Simulation summary

O6RbTaTe [Imma] / an optimally tuned hybrid (PBE-based) / tuned fraction of short-range exact exchange 24.2 % / WF spread Ω for the orbital used to tune the hybrid 1.12 Å²
MgMnTe3V [P-6m2] / r2SCAN+rVV10 / maximum local magnetic moment 4.44 Bohr magnetons